DFT results

Within r2SCAN, a W_Ti center in GeTiZr (I4/mmm) (on 1 of 10 sublattice sites) is found to have a substitution energy of 0.33 eV.